crystal; symmetry; functional; formation energy from the elements [eV per atom]; expt.
CsBiGeS4; P21/c; rVV10; -0.7; -
rock-salt BaSe; Fm-3m; DFT-PBE; -2.1; formation enthalpy = -89 kcal/mol, or -1.93 eV/atom (298.15 K)
α-Li2IrO3; C2/m; r2SCAN, corrected for spin-orbit coupling; -1.6; -
HfAu3; Pmmn; revTPSS; -0.5; -